the gas-phase dissociation CoH(iPr-amd)⁻ → Co(iPr-amd)⁻ + H (iPr-amd: N,N'-diisopropylacetamidinato) was studied in ωB97M-V//ωB97X-D3(BJ) (remark: not checked against measurements; a ground state's spin is unsure), where its D(0 K) equals 3.34 eV.
Within ωB97M-V//ωB97X-D3(BJ), the gas-phase dissociation PtHMe(cod)⁺ → PtMe(cod) + H⁺ (cod: 1,5-cyclooctadiene) (remark: not checked against measurements) is found to have a D(0 K) of 9.16 eV.
the gas-phase dissociation Si(OMe)3(dmae)⁺ → Si(OMe)2(dmae)⁺ + OCH3 (dmae: 2-dimethylaminoethoxo) was studied in ωB97M-V//ωB97X-D3(BJ) (remark: not checked against measurements), where its D(0 K) equals 1.64 eV.
the gas-phase dissociation Co(CO)2(NO)(PMe3)⁺ → Co(CO)2(NO)⁺ + PMe3 was studied in ωB97M-V//ωB97X-D3(BJ) (remark: not checked against measurements; far from the other functionals; spin-contaminated), where its D(0 K) equals 2.12 eV.